Simulation summary

Formula	Symmetry	Method	Volume [Å³/atom]
orthorhombic Al4 N5 Sc1	Imm2, #44	PET-MAD-S 1.6 (machine-learned potential)	11.2